Calculated properties

[r²SCAN] Cu2KAs2 (I4/mmm, #139): formation enthalpy = -0.27 eV per atom
[HSE] AlLaF6 (Fm-3m, #225): formation enthalpy = -4.03 eV per atom
[r²SCAN] In4Cr (Im-3m, #229): formation enthalpy = 0.09 eV per atom
[DFT-LDA] Ag2ZnCl4 (I-42m) (remark: doubtful: it relaxed to a cell whose proportions differ from the given one's by over 8%): formation enthalpy = -0.83 eV per atom